{"compound": "LiHf2Al3", "space_group": "R-3m", "method": "r2SCAN meta-GGA", "B0 [GPa]": 108}
{"compound": "CsPt3In4", "space_group": "P4/mmm", "system": "spin-unpolarized", "method": "r2SCAN meta-GGA", "B0 [GPa]": 21}